First-principles data

formula, symmetry, theory, net magnetic moment μ [μ_B/atom]
Ge1 Mn6 V5, Cmmm, r²SCAN, 0.42
YC, C2/m, r²SCAN+rVV10, 0.10
Fe1 Li4 O4, P-1, r²SCAN+U, 0.00
Ba4 Ni1 O12 Tc2, R-3m, r²SCAN+U, 0.11